First-principles data

rev-vdW-DF2 run on C2 Ge13 Sn1 (space group No. 8), neutral V_C (site 1 of 2), 48-atom cell, from the pure elements (remark: doubtful: it includes the strain energy of another functional's geometry) finished: formation energy = -2.71 eV
LDA run on HfGeO4 (space group P21212), (010) surface, 10.0 Å film finished: ionization potential = 6.77 eV